## amorphous In-Ga-Zn-O (In:Ga:Zn = 10:1:1), Ga atom (with a share of the trapped electrons; neighbours O at 1.84, 1.88 and 1.94 Å; nearest metal In at 2.90 Å; 1.72 Å from the defect) at an O vacancy (charge 0; the missing O was bonded to 3 In and 1 Ga; nearest metals Ga at 1.7 Å, In at 1.9 Å, In at 2.4 Å, In at 2.9 Å and In at 3.5 Å)
r²SCAN results
remark: such values missed their lab check; a learned potential made the glass
quadrupole coupling C_Q of ⁷¹Ga: 12.3 MHz
field-gradient asymmetry η: 0.43

## bare GaN(10-10), reaction AlMe3 → AlMe2* + Me* (dissociative adsorption), 0.99 nm² surface cell
RPBE//r2SCAN+rVV10 results
remark: not checked against measurements
adsorption energy before reaction (negative if bound): -0.59 eV
reaction energy (from the separated reactants to the product): -1.52 eV
reaction energy (from the separated reactants to the product, at the best site found): -1.69 eV

## COOH adsorbed on a (111) iridium surface already carrying 1.9 acetylacetonate groups per square nanometer, 1.61 nm² cell, acac: acetylacetonate
RPBE//rev-vdW-DF2 results
remark: the same calculation in rev-vdW-DF2 missed its lab check on clean surfaces; the clean surface's cell may differ in width
change in adsorption energy from the clean surface (positive if weaker): -0.11 eV

## amorphous In-Ga-Zn oxide (In:Ga:Zn = 1:4:1), Ga atom (bonded to 4 O at 1.84 to 1.90 Å), defect-free, quenched sample 6
LAK on r2SCAN geometries results
remark: such values missed their lab check; a learned potential made the glass
quadrupole coupling C_Q of ⁷¹Ga: -19.1 MHz

## aluminum [Fm$\bar{3}$m], randomly distributed Sb_Al substitutional defects, 12.0 defects per 100 lattice sites
PBEsol results
remark: a cell changed shape, which a film might not allow
shortest distance from Sb to the nearest Sb: 3.04 Å
shortest distance from Sb to the nearest Al: 2.74 Å
shortest distance from Al to the nearest Al: 2.67 Å

## the aqueous equilibrium [Cr(C2O4)(H2O)4]⁺ + C2O4²⁻ ⇌ [Cr(C2O4)2(H2O)2]⁻ + 2 H2O, ligand, in any protonation state: oxalate
ωB97M-V/SMD//B3LYP-D4 with 12 explicit outer waters results
remark: this method missed its lab check; the method's mean absolute error on like measurements is 2.5 log units
log10 of the binding constant at 25 °C: 10.5
standard Gibbs energy of reaction at 25 °C: -59.7 kJ/mol

## non-crystalline In-Zn oxide of metal composition In:Zn = 2:1, In atom (bonded to 6 O; 3.60 Å from the defect) at interstitial H (charge -1; as a hydroxyl; nearest metals Zn at 2.3 Å, Zn at 2.4 Å, Zn at 2.7 Å, In at 2.7 Å and In at 3.0 Å)
r²SCAN results
remark: not checked against measurements; a learned potential made the glass; it may ionize in a larger cell; metals trap two of the electrons, and in HSE06 such forms are almost never as stable as charge +1; without the cell's charged background, about 0.2 eV higher per unit of positive charge; with the core hole its sign may differ
initial-state In 1s binding-energy shift (relative to its element's mean in the defect-free film): 0.05 eV
initial-state In 1s binding-energy shift (relative to the same atom without the defect): 0.03 eV

## the reaction Ni(CH2CHCH2)2* → Ni(CH2CHCH2)(CH2CCH2)* + H* on Si-terminated NiSi2(111) precovered with 15.6 Ni per nm², 1.15 nm² cell
harmonic transition-state theory on optB88-vdW//rev-vdW-DF2 results
remark: the same calculation in rev-vdW-DF2 missed its lab check on clean surfaces' barriers; an adsorbed state may be short-lived; may be too fast, as any rise to the separated fragments isn't counted
log10 of the forward rate constant in s⁻¹ (200 °C): 4.0
log10 of the forward rate constant in s⁻¹ (300 °C): 5.5
log10 of the forward rate constant in s⁻¹ (400 °C): 6.6

## amorphous In-Ga-Zn-O (In:Ga:Zn = 2:1:3), Zn atom (neighbours O at 1.92, 1.98 and 2.01 Å; H at 1.75 Å; nearest metal Zn at 2.68 Å; 1.75 Å from the defect) at an O vacancy holding one H (charge -1; as H on metal; the missing O was bonded to 1 In and 3 Zn; nearest metals Zn at 2.0 Å, Zn at 2.2 Å, In at 2.2 Å, Zn at 2.4 Å and Zn at 3.2 Å)
LAK on r2SCAN geometries results
remark: such values missed their lab check; a learned potential made the glass; it may ionize in a larger cell; metals trap two of the electrons, and in HSE06 such forms are almost never as stable as charge +1
quadrupole coupling C_Q of ⁶⁷Zn: -9.9 MHz
field-gradient asymmetry η: 0.76

## amorphous In-Ga oxide (In:Ga = 1:1), O atom (bonded to 2 In and 1 Ga at 1.93 to 2.11 Å), defect-free, quenched sample 7
r2SCAN with semicore states results
remark: such values missed their lab check; a learned potential made the glass
quadrupole coupling C_Q of ¹⁷O: 5.06 MHz

## hexagonal wurtzite-phase CdS, space group P6₃mc (No. 186), with Al on 6.25% of the Cd sites (1.2×10^21 cm^-3), ordered doping with neutral centers, lattice parameters constrained to undoped r2SCAN+rVV10 values, excluding spin-orbit coupling
TASK on r2SCAN geometries results
remark: the same calculation in HSE06 missed its lab check
rise of the absorption edge (undoped host with as many electrons in rigid bands): 1.312 eV
optical effective mass (undoped host with as many electrons in rigid bands): 0.530 m_e
unscreened plasma energy (undoped host with as many electrons in rigid bands): 1.80 eV

## Ag dissolved interstitially in amorphous silicon nitride SiN:H with 20% H, average of the lowest-energy sites of the cells
HSE06 on r2SCAN geometries results
remark: not checked against measurements; the glass is a bond-switching model; the guest binds to a flaw of the glass in some cells
transition level above valence band (+1/-1): 2.95 eV

## aqueous oxidation of the Si-Si bond of SiH2(OH)-SiH2BH3⁻ (a cluster model of boron-doped silicon) by peracetic acid, pathway other than the lowest located, oxidation via two or more elementary steps, 3 additional waters treated explicitly, 1 molar etchant
ωB97M-V/C-PCM//B3LYP-D4 results
remark: this method missed its lab check
Gibbs energy barrier at 25 °C (largest rise from the reactants or any minimum reached first): 106.3 kJ/mol

## one Br atom on free-standing monolayer h-BN with a single B vacancy whose 3 rim atoms are replaced by O, at the transition state for passing through
r2SCAN+rVV10 results
remark: bonds of the sheet break open
harmonic wavenumber of the guest with the sheet held still (highest mode): 332 cm-1
harmonic wavenumber of the guest with the sheet held still (2nd highest mode): 248 cm-1

## SiF$_3$-NHSiH$_3$ + H2O reaction in aqueous solution (Si–N cleavage, silicon nitride cluster model), associative pathway in pure water, 2 extra explicit H2O
ωB97M-V/SMD//B3LYP-D4 results
remark: this method missed its lab check; no saddle was found, so a constrained structure stands in for it
Gibbs energy of the fifth transition state relative to the separated reactants (Si-N breaks, 25 °C): -6.4 kJ/mol

## gaseous V(NEtMe)3, name: tris(ethylmethylamido)vanadium
binary-encounter-Bethe (BEB) theory on G0W0 levels//ωB97X-D3(BJ) results
remark: not checked against measurements
total electron-impact ionization cross section at 50 eV: 38.4 Å²
total electron-impact ionization cross section at 70 eV: 40.5 Å²
total electron-impact ionization cross section at 100 eV: 39.3 Å²
total electron-impact ionization cross section at 200 eV: 31.2 Å²
total electron-impact ionization cross section at 500 eV: 18.3 Å²
total electron-impact ionization cross section at 1000 eV: 11.1 Å²

## SiO$_2$(101) (α-cristobalite, 4.9 single silanols/nm²), band of the B-O stretch of OH bonded to B (mixed with the B-O stretch of O bonded to B and Si; one mode per cell) at the reacting site after the step B-O-H* + Hf(NMe2)4 → B-O-Hf(NMe2)3* + HNMe2 (earlier: BCl3 binds at O-H and loses Cl as HCl, then H2O replaces the grafted group's Cl with OH, releasing HCl (twice)), 1.6 nm² supercell
rev-vdW-DF2 results
remark: the product may have lower forms
mean length of the stretching bonds: 1.395 Å

## monoclinic zirconia, As$_{\mathrm{O}}$ defect, 3-fold Zr-coordinated O site, mean distance 2.09 Å, total magnetic moment 0 μB for q = +1 and 1 μB for q = 0, metastable configuration for q = +1
DD-r2SCAN results
remark: it has rearranged away from the named sites; a lower electronic state was found; one charge is never the lowest (negative U); the carrier changes its orbital on the way; the host also self-traps holes; such barriers missed their lab check, and real ones can be far lower
classical capture barrier from the configuration-coordinate curves (hole capture at charge 0): 2.20 eV
Marcus capture barrier (hole capture at charge 0): 0.76 eV

## the reaction HCOOH* → HCO* + OH* on Ru(0001) precovered with 2.9 PF3 per nm², 1.02 nm² cell
r2SCAN+rVV10//rev-vdW-DF2 results
remark: the same calculation in rev-vdW-DF2 missed its lab check on clean surfaces' barriers
activation barrier from the adsorbed reactant: 0.38 eV
reverse activation barrier from the separately adsorbed products: 0.90 eV
energy of the transition state less that on the clean surface, both relative to the gas: 0.03 eV

## ligand-exchange pathway from HfH(CH$_3$O)$_3$ + BH$_3$ to HfH$_2$(CH$_3$O)$_2$ + BH$_2$OCH$_3$ in the gas phase
ωB97X-D3(BJ) results
Hf-O distance (reacting bond in the first reactant): 1.92 Å
Hf-O Mayer bond order (reacting bond in the first reactant): 1.02
Hirshfeld charge on the Hf in the first reactant: 0.79 e
B-H distance (reacting bond in the second reactant): 1.20 Å
B-H Mayer bond order (reacting bond in the second reactant): 0.98
Hirshfeld charge on the B in the second reactant: 0.18 e

## Ru(CH3C(CH2)CH3)Cl3* → RuCl3* + CH3C(CH2)CH3* on the Al/Ru-terminated RuAl(110) surface
r2SCAN+rVV10//rev-vdW-DF2 results
remark: the same calculation in rev-vdW-DF2 missed its lab check; the barrier may be far too high, as the path may not begin at the reactant's lowest pose; the slab's lower magnetic state isn't used
activation barrier from the adsorbed reactant: 0.52 eV

## substitutional Cu (Si site) at the (011) twin boundary of NiSi in the MnP structure, 1.51 solute atoms/nm²
r²SCAN results
remark: not checked against measurements; the solute's site lies off the boundary plane
segregation energy from the same sort of site in bulk NiSi (negative if bound) (most stable site): 0.10 eV

## AlF3, recoiling F atom, α-AlF3 structure, bonded to 2 Al, 176-atom cell at 0 K, kicked about 3° off [11-20], 39° from pointing at a bonded neighbour, on a line that passes 0.2 Å from the F atom 4.8 Å ahead
r2SCAN molecular dynamics results
remark: not checked against measurements
threshold displacement energy (for any lasting damage): 21.6 eV
threshold displacement energy (for a Frenkel pair, not necessarily of the struck atom): 21.6 eV

## AlN(0001) with 0.75 ML F (relative to top-layer Al), ligand transfer F* + Hacac → acac* + HF, which hands acac to a top Al atom (originally bonded to 3 N and 3 F), surface unit cell of 1.33 nm²
rev-vdW-DF2//r2SCAN+rVV10 results
remark: not checked against measurements; other bonds change too; the polar slab has an unscreened field; the product has a lower form
reaction energy (from the separated reactants to the separated products): -1.57 eV
desorption energy of the gaseous product: 1.61 eV